First-principles data

1. monoclinic gallia, substitutional C impurity at the O site neighboring a substitutional S impurity at the O site, charge +1, spin 1/2, on the O site with 3 Ga at a mean 1.91 Å and the O site with 3 Ga at a mean 1.91 Å, about C1 symmetry, nucleus: Ga with 3 O at 1.80 to 1.82 Å and 1 S at 2.23 Å, 3.14 Å from the atom with the most spin: r2SCAN on HSE06 geometries (remark: this charge is never the stable one) ⁶⁹Ga quadrupole coupling constant 27.9 MHz, spin density integrated over the atom's Voronoi cell 0.009 electrons
2. B1 magnesium monoxide, substitutional Ti impurity at the Mg site neighboring interstitial H, charge -1, spin 1, about C3v symmetry, nucleus: Mg with 1 H at 1.79 Å and 6 O at 2.12 to 2.24 Å, 2.84 Å from the atom with the most spin, mean of 3 alike: DD-PBE0 on HSE06 geometries (remark: the isotropic part lacks core polarization) ²⁵Mg Fermi contact term a_iso -0.14 MHz, anisotropic ²⁵Mg hyperfine coupling constant b (A∥ = a + 2b) -0.29 MHz
3. Ge(100)-(2×1):H (one H on each dimer atom) with 1.6 H per nm² replaced by F, 1.28 nm² cell: r2SCAN+rVV10 (remark: from a provisional projection) ICOHP_avg,before of retained Ge–Ge back bonds for surface Ge that ends up bonded to 1 added F -5.08 eV, post-modification mean ICOHP of surviving Ge-Ge back bonds at surface Ge bonded to 1 added F -5.14 eV
4. a-GaZnO (Ga:Zn = 1:1), O atom (bonded to 1 Ga and 3 Zn; 3.92 Å from the defect) at an O vacancy (charge 0; the missing O was bonded to 1 Ga and 2 Zn; nearest metals Ga at 1.5 Å, Zn at 1.6 Å, Zn at 1.7 Å, Zn at 3.5 Å and Zn at 3.6 Å): r²SCAN (remark: not checked against measurements; a learned potential made the glass; with the core hole its sign may differ) initial-state O 1s core-level binding energy shift relative to the O average in the defect-free film -0.66 eV, initial-state contribution to the O 1s binding energy shift, referenced to the same atom with no defect present -0.08 eV
5. surface-bound CH₃CH on aluminum-terminated NiAl(100): rev-vdW-DF2 shortest C-Al distance (adsorbate C, surface Al) 2.03 Å, longest carbon-hydrogen bond length in the adsorbate 1.11 Å, intramolecular C–C bond length of the adsorbed species 1.52 Å
6. fluorinated (1̄11) surface of monoclinic HfO₂ with 18.3 F atoms per nm², surface Hf atom (bonded to 4 F and 4 O; 2.3 Å below the adsorbate-free surface's top heavy atom) beside intact adsorbed BF3, coverage 0.76 per nm²: r2SCAN ΔSCF on r2SCAN+rVV10 geometries (remark: its lab check passed, but had no case like this; the surface is metastable, as it has a lower form; its calibration, in a metal, may not carry over; a bond of the surface opens; less sure for a transition metal in a compound) Hf 4f7/2 BE (vs. E_vac of the adsorbate-free surface, one-point calibration to experiment) 25.13 eV
7. RuSi [Pm-3m], in shear on (123) along [11-1], other stresses relaxed: r²SCAN Cauchy shear stress τ under 1.4% shear deformation 1.80 GPa, Cauchy shear stress τ under 3.5% shear deformation 4.66 GPa, Cauchy shear stress τ under 7% shear deformation 9.40 GPa, Cauchy shear stress τ under 10.5% shear deformation 13.6 GPa
8. amorphous Ga-Zn oxide (Ga:Zn = 1:5), O atom (bonded to 1 Ga and 3 Zn; 2.91 Å from the defect) (the higher in shift of 2 such) at interstitial H (charge -1; as a hydroxyl; nearest metals Ga at 2.2 Å, Ga at 2.5 Å, Zn at 2.6 Å, Zn at 2.6 Å and Zn at 2.9 Å): r²SCAN (remark: not checked against measurements; a learned potential made the glass; it may ionize in a larger cell; metals trap two of the electrons, and in HSE06 such forms are almost never as stable as charge +1; without the cell's charged background, about 0.2 eV higher per unit of positive charge; with the core hole its sign may differ) initial-state O 1s core-level binding energy shift relative to the O average in the defect-free film 0.31 eV, initial-state contribution to the O 1s binding energy shift, referenced to the same atom with no defect present -0.30 eV
9. Nb4 cluster on Ir(111), lowest heaped or upright form: r2SCAN+rVV10 r_min(Nb-Nb) within the cluster 2.54 Å, shortest bond length to surface Ir 2.53 Å, net Bader charge of the cluster 2.65 e, net spin magnetization of the cluster by Hirshfeld partitioning 1.3 μB, E_adh, frozen free-cluster reference (positive = bound) 15.20 eV
10. Cl-terminated Si(100)-(2×1) (one Cl per dimer atom), surface Si atom (bonded to Cl and 2 Si, and to O of the adsorbate; 1.9 Å below the adsorbate-free surface's top heavy atom) beside reacted HCHO (inserted into a surface Si-Si bond), coverage 0.85 per nm²: r2SCAN on r2SCAN+rVV10 geometries (remark: other products may be lower) Si Bader charge (ground state) 1.44 e, atoms-in-molecules (AIM) charge on Si with the core vacancy present and its charge counted 0.64 e
11. GaAlAs2 (P-4m2) with Mg on 12.5% of the Ga sites (1.4×10²¹ cm⁻³), ordered alloy, periodic array of neutral dopants, at the undoped r2SCAN lattice, no spin-orbit coupling: LAK on r2SCAN geometries (remark: not checked against measurements) number of free holes per dopant atom 1
12. alpha-aluminium oxide [R3̄c, No. 167], substitutional F impurity at the O site neighboring a substitutional Zr impurity at the Al site, charge -1, spin 1/2, about C1 symmetry, nucleus: Zr with 5 O at 2.06 to 2.37 Å and 1 F at 2.11 Å, part of the defect and with the most spin: PBEsol on HSE06 geometries spin density integrated over the atom's Voronoi cell 0.543 electrons
13. 4H-carborundum, substitutional Ti impurity at the Si site neighboring interstitial H, 4H polytype, charge 0, spin 1/2, on the quasi-cubic site of Si, about Cs symmetry, nucleus: Ti with 1 H at 1.78 Å and 5 C at 1.98 to 2.55 Å, part of the defect and with the most spin: PBEsol on HSE06 geometries (remark: not checked against measurements; this charge is never the stable one) C_Q(⁴⁷Ti) 62.7 MHz
14. reaction of H₃O⁺(aq) with the SiCN model cluster SiF₃-N(CH₃)SiH₃ that hydrolyzes the Si–N bond, 3 further explicit waters, etchant at 1 mol/L, associative path: ωB97M-V/SMD//B3LYP-D4 (remark: this method missed its lab check; no saddle was found, so a constrained structure stands in for it) electronic energy of the first transition state (Si-O bond formation) relative to the separated reactants -4.1 kJ/mol, ΔE_elec of TS4 (Si–N cleavage) vs. separated reactants -38.9 kJ/mol
15. the reactant complex of the gas-phase ligand exchange Al(CH3)2Cl + SiH2I2 → Al(CH3)ClI + SiH2ICH3, singlet: r2SCAN-D4//ωB97X-D3(BJ) (remark: not checked against measurements) enthalpy at 298 K with respect to the infinitely separated reactants -29.3 kJ/mol
16. attack of H₃PO₄(aq) that breaks the Si–N bond of Si(NHSiH₃)(NH₂)₂-NH₂ (a cluster representing silicon nitride), 3 further explicit waters, etchant at 1 mol/L, associative path: ωB97M-V/SMD//B3LYP-D4 (remark: this method missed its lab check) E_rel of intermediate 4 (adduct, electronic energy, zero at isolated reactants) -144.2 kJ/mol, ΔE_el(INT5, adduct) vs. separated reactants -203.3 kJ/mol
17. θ-TaN(0001), with a full layer of NH in the places of the next N, N atom (in Cl3H2NTa; bonded to 2 H and Ta; accepting an H bond from N) of the adsorbed product of the step N-TaCl4* + NH2 → N-TaCl3(NH2)* + Cl (earlier: TaCl5 binds at N-H and loses Cl as HCl), coverage 1.12 per nm²: PBEsol ΔSCF on r2SCAN+rVV10 geometries (remark: not checked against measurements; an idealized termination; the slab is probably too thin, so it may be 0.4 eV off; the product may have lower forms) shift in N 1s core ionisation energy (binding energy plus adsorbate-free surface work function) relative to nitrogen attached to 3 H in NH₃ gas -4.65 eV
18. an extra Ru atom in amorphous TeO2, charge 0, mean over cells: PBEsol on r2SCAN geometries (remark: not checked against measurements; a learned potential made the glass; a lower path may be missing) barrier for 10 Å migration out of its deepest site 2.74 eV
19. a-InZnO (In:Zn = 5:1), 11 O atoms (those within 4 Å of the defect) at an O vacancy (charge +2; the missing O was bonded to 3 In and 1 Zn; nearest metals In at 2.2 Å, In at 2.3 Å, Zn at 2.7 Å, In at 2.7 Å and In at 3.4 Å): r²SCAN (remark: not checked against measurements; a learned potential made the glass; without the cell's charged background, about 0.2 eV higher per unit of positive charge) mean O 1s binding energy shift in the initial-state approximation, relative to the same atoms without the defect 0.09 eV
20. wurtzite AlN [P63mc], O on N's site next to Zr on Al's site, charge -1, spin 1/2, about Cs symmetry: r2SCAN on HSE06 geometries total spin-up minus spin-down population of the Al atoms 0.26 electrons, total spin-up minus spin-down population of the N atoms 0.25 electrons, total spin-up minus spin-down population of the O atoms 0.01 electrons, total spin-up minus spin-down population of the Zr atoms 0.49 electrons
21. a-InGaZnO₄ at a low density of 4.75 g/cm³, O atom (bonded to 1 In and 2 Zn; 3.38 Å from the defect) at an O vacancy (charge +2; the missing O was bonded to 1 In and 3 Zn; nearest metals Zn at 2.0 Å, Zn at 2.5 Å, In at 2.5 Å, Zn at 2.9 Å and Zn at 3.2 Å): r²SCAN (remark: such values missed their lab check; a learned potential made the glass) nuclear quadrupole coupling constant C_Q of ¹⁷O 5.30 MHz, EFG tensor asymmetry 0.37
22. Si-P bond breaking in the cluster Si(OH)₃-PH₂, modelling phosphorus-doped silicon, by HF₂⁻ in aqueous solution, 3 further explicit waters, etchant at 1 mol/L, associative path: ωB97M-V/SMD//B3LYP-D4 (remark: this method missed its lab check) product complex (PC) electronic energy relative to infinitely separated reactants -145.9 kJ/mol
23. Mo(110), with half a layer of O in threefold hollows (2×1), surface Mo atom (bonded to 2 O and 10 Mo, and to N of the adsorbate; 1.0 Å below the adsorbate-free surface's top heavy atom) beside intact adsorbed Ti(NMe2)4, coverage 0.89 per nm²: PBEsol ΔSCF on r2SCAN+rVV10 geometries (remark: its lab check passed, but had no case like this; at best metastable, as a reacted form is lower) Mo 3d5/2 core-level binding energy (CLBE, Fermi-level reference, aligned to one measured peak) 228.31 eV, Mo 3d5/2 binding energy shift relative to the substrate peak 0.41 eV
24. bulk solid CuBr [F-43m], etch reaction CuBr(s) + 2 CO(g) → CuBr(CO)2(g): HSE06-D3(BJ)//r2SCAN+rVV10 (remark: only r2SCAN+rVV10 has a lab check's verdict) overall reaction energy per atom removed 0.47 eV